{"formula": "In4Al2N3AsP2", "sg": "No. 146", "xc": "PET-OMat-S (machine-learned potential)", "elastic Debye temperature [K]": 286.3}
{"formula": "Ti3Ru(010) slab", "sg": "No. 63", "case": "4.4 Å slab", "xc": "SevenNet-0 (machine-learned potential)", "surface energy [J/m2]": 1.5}
{"formula": "Hf3ZrO8", "sg": "Pm", "case": "N substituting for O (site 2 of 8), 1 in 16", "xc": "DFT (PBEsol)", "theoretical widest gap near the Fermi level [eV]": 1.832, "theoretical gap between filled and empty levels [eV]": 0.500}
{"formula": "NbIrNi4", "sg": "No. 216", "xc": "DFT-LDA", "density of states within about 0.4 eV of the Fermi level [states/eV per atom]": 1.140}
{"formula": "TiTaO4", "case": "(010) film, about 11 Å thick (on the ordered crystal's own axes)", "xc": "DFT (PBEsol)", "theoretical band gap [eV]": 0.0}
{"formula": "zinc-blende aluminium antimonide", "case": "tantalum-for-aluminum substitution (Ta_Al), 1 in every 27 substituted", "xc": "AM05", "remark": "doubtful: it includes the strain energy of another functional's geometry", "substitution energy [eV]": 3.4}
{"formula": "Sc2Rh6B(111) slab", "sg": "No. 225", "case": "13.7 Å slab", "xc": "DFT (r2SCAN)", "surface energy [J/m2]": 2.3}
{"formula": "YWN3(010) slab", "sg": "No. 26", "case": "17.7 Å slab", "xc": "DFT-LDA", "ionization energy [eV]": 5.2}
{"formula": "Si4CGe3(11-20) slab", "sg": "No. 156", "case": "5.5 Å slab", "xc": "hybrid DFT (HSE06)", "remark": "doubtful: it includes the strain energy of another functional's geometry", "surface energy [J/m2]": 0.7}
{"formula": "MgCdHg3S5", "sg": "No. 160", "xc": "PET-OMAD-S (machine-learned potential)", "bulk modulus [GPa]": 58}
{"formula": "Sr2Ni2As2N(010) slab", "sg": "No. 12", "case": "9.9 Å slab", "xc": "PET-OMat-S (machine-learned potential)", "surface energy [J/m2]": 0.9}
{"formula": "AgInGa4Te8", "sg": "C2", "case": "Cd substituting for Ga (site 2 of 3), 25% Cd", "xc": "hybrid DFT (HSE06)", "theoretical widest gap near the Fermi level [eV]": 0.565, "theoretical gap between filled and empty levels [eV]": 0.000}
{"formula": "Ag6Al(001) slab", "sg": "No. 12", "case": "18.8 Å slab", "xc": "DFT (PBEsol)", "surface energy [J/m2]": 1.2}
{"formula": "Ti5WGe2Si2(100) slab", "sg": "No. 65", "case": "7.1 Å slab", "xc": "DFT (r2SCAN)", "density of states within about 0.2 eV of the Fermi level [states/eV per atom]": 0.864}
{"formula": "RaN2(010) slab", "sg": "No. 15", "case": "6.7 Å slab", "xc": "DFT (PBEsol)", "surface energy [J/m2]": 0.6}
{"formula": "Hg2Zn2STe3", "sg": "Cm", "case": "(010) surface, 8.7 Å film", "xc": "HSE12", "remark": "doubtful: it includes the strain energy of another functional's geometry", "surface energy [J/m2]": 0.1}
{"formula": "Pt4Ni3Ga", "sg": "I4/mmm", "case": "(100) surface, 5.8 Å film", "xc": "HSE12s", "remark": "doubtful: the cells may be in different spin or electronic states, so their differences needn't come from the stated change", "density of states within about 0.2 eV of the Fermi level [states/eV per atom]": 0.190, "spin polarisation near the Fermi level [%]": -8.60, "largest spin moment on one atom [μB]": 1.740}
{"formula": "LaRhPF", "sg": "P4/nmm", "case": "(101) surface, 10.7 Å film", "xc": "DFT (PBEsol)", "surface energy [J/m2]": 1.1}
{"formula": "Ti6CoCu(100) slab", "sg": "No. 139", "case": "4.2 Å slab", "xc": "PET-OMat-S (machine-learned potential)", "surface energy [J/m2]": 1.5}
{"formula": "Ca2Mg4Zn", "sg": "No. 166", "xc": "DFT (r2SCAN)", "formation energy [eV/atom]": -0.1}
{"formula": "Rb2SrSn2Se4", "sg": "No. 12", "xc": "DFT (r2SCAN)", "volume [Å³/atom]": 33}
{"formula": "BaZn2", "sg": "No. 74", "case": "calcium-for-barium substitution (Ca_Ba), 1 in every 8 substituted", "xc": "DFT (PBEsol)", "density of states within about 0.4 eV of the Fermi level [states/eV per atom]": 0.659}
{"formula": "Cu2CdSiS3Se(010) slab", "sg": "No. 8", "case": "11.6 Å slab", "xc": "hybrid DFT (HSE06)", "mean distance to the nearest neighbour [Å]": 2.231, "distance between the film's outermost nuclei [Å]": 11.62, "shortest distance between two atoms [Å]": 2.063}
{"formula": "YZrAs", "sg": "No. 139", "case": "neutral native yttrium interstitial (Y_i), supercell size: 30 atoms", "xc": "DFT (r2SCAN)", "largest shift of a host atom [Å]": 0.396}